1. monoclinic Ga$_3$In$_3$PAs$_5$ [Pm], $\mathrm{Ge_{In}}$ defect (next to 2 As and 2 P), on 1 of 6 sublattice sites: GGA-PBEsol (remark: doubtful) substitution energy E$_{sub}$ 0.98 eV